Calculations on NbPd4Au3 (space group I4/mmm, tetragonal) with r²SCAN yield a bulk modulus of 176 GPa.